First-principles data

BeCN2 (I-4m2, no. 119), point defect Cu_Be, chemical potential limit: equilibrium with host decomposition phases by r2SCAN with HSE06 band edges → E_form (E_F at midgap) 1.11 eV
Ag2Mn3V3O12 (C2/c, no. 15) by r2SCAN+U → magnetization M 0.70 μ_B/atom
GaPoBr (P2_1/c, no. 14), point defect Nd_Ga by r2SCAN+rVV10 with HSE06 band edges (remark: 4f levels left out) → trap level E_t − E_v (+/0) 0.22 eV, trap depth E_c − E_t (+/0) 1.98 eV
Ag2SnSe2S (Cmc21), N on Se's site, in the growth that favours it most by r2SCAN+rVV10 with HSE06 band edges (remark: further charges may be stable) → defect formation energy at the valence band maximum (q = 0) 3.68 eV, defect formation energy at the valence band maximum (q = -1) 4.22 eV
mullite-type Bi2Fe4O9 by r2SCAN+U → minimum iron–oxygen bond distance d_min 1.82 Å, minimum bismuth–oxygen bond distance d_min 2.13 Å
Sb0.75Bi0.25O2 (C2/c, no. 15), random substitutional alloy by r2SCAN meta-GGA → mixing enthalpy 1.7 meV per atom, interaction parameter Ω 0.027 eV per shared site, ρ_calc 7.33 g/cm^3, departure of the cell volume from Vegard's law (positive if larger) 0.3 %
Y2HfO5 (Cmcm), (001) surface, ending in Y over O by r2SCAN meta-GGA → perpendicular relaxation of the outermost yttrium atoms away from the slab's central plane -0.26 Å
skippenite (Bi2TeSe2) (R-3m), F on Se's site, in the growth that favours it most by r2SCAN+rVV10 with HSE06 band edges (remark: further charges may be stable) → defect formation energy at the valence band maximum (q = +1) -0.02 eV, defect formation energy at the valence band maximum (q = -1) 2.24 eV